DFT results

compound  space group  theory  ΔE_mix vs. I-42m AgHg2InS4 and I-42m AgHg2InSe4 [meV atom⁻¹]
AgHg2InSe3S  Cm  HSE06  1.826